Computed values

According to PBEsol, orthorhombic ZnSiN2 (space group Pna21) has a computed band gap of 3.4 eV.
At the r2SCAN level, In2Ga3AlP6 (space group Cm) (remark: doubtful: it includes the strain energy of another functional's geometry) shows a formation energy of -0.5 eV per atom.
At the PBE+rVV10L+U level, Cr2TaNbO8 (space group Imm2) (remark: doubtful: it includes the strain energy of another functional's geometry) shows an energy of mixing from CrTaO4 and CrNbO4 in the I41md structure of 0.205 meV/atom.
At the revPBE level, ordered Zr0.25Ti0.75N (space group Cmmm) shows a volume of 11 Å³ per atom.
At the HSE06 level, Ge on the P site (Ge_P) (next to 1 Al and 3 In) in CuPt-ordered In0.5Al0.5P (space group R3m) (biaxially strained by -2.4% in the (0001) plane ({111} in cubic notation), 25% replaced by germanium) shows a computed gap between filled and empty levels of 0.000 eV.
At the PBEsol level, Mg on the Al site (Mg_Al) (site 1 of 2) in InGaAl2N4 (space group Cm) (x_Mg = 25%) (remark: doubtful: the moment doesn't fit the electron count, so bands are partly filled on this k-mesh) shows a net spin moment of the cell of 0.849 μB and a largest spin moment on one atom of 0.119 μB.
At the PBE+D3(BJ) level, ZrSnS4 (space group P2/m) shows a lowest optical phonon at the zone centre (negative if imaginary) of 39.85 cm⁻¹.
According to PBE, NaBiSe2 (space group Fd-3m) has a volume of 27 Å³ per atom.
At the EAM (force field) level, Co4PdPtNi8 (space group P2/m) shows a volume of 12 Å³ per atom.
At the LDA level, Cr3Fe2 (space group C2/m) shows a lattice constant a of 11.47 Å, a lattice constant b of 3.911 Å, a lattice constant c of 2.371 Å, a density of 8.418 g/cm³, a mean distance to the nearest neighbour of 2.364 Å and a β of the conventional cell of 96.97 °.
According to LDA, the (010) face of AuSe (space group C2/m) (thickness t = 3.7 Å) has a work function of 4.4 eV.
At the PBEsol level, Co2ZrSi2 (space group I4/mmm) shows a lattice constant a of 3.705 Å, a lattice constant c of 9.584 Å, a density of 6.698 g/cm³, a mean distance to the nearest neighbour of 2.350 Å and a shortest distance between two atoms of 2.221 Å.